- amorphous gallium zinc oxide with an atomic Ga:Zn ratio of 1:5, Zn atom (bonded to 4 O at 1.91 to 2.14 Å), defect-free, quenched sample 3: r²SCAN (remark: such values missed their lab check; a learned potential made the glass) nuclear quadrupole coupling constant C_Q of ⁶⁷Zn 44.3 MHz, quadrupolar asymmetry 0.36
- amorphous gallium zinc oxide with an atomic Ga:Zn ratio of 1:2, Zn atom (bonded to 4 O; 3.43 Å from the defect) at an O vacancy (charge 0; the missing O was bonded to 1 Ga and 3 Zn; nearest metals Ga at 1.4 Å, Zn at 1.6 Å, Zn at 2.2 Å, Zn at 2.3 Å and Zn at 3.2 Å): HSE06 on r2SCAN geometries (remark: such values missed their lab check; a learned potential made the glass) nuclear quadrupole coupling constant C_Q of ⁶⁷Zn 39.5 MHz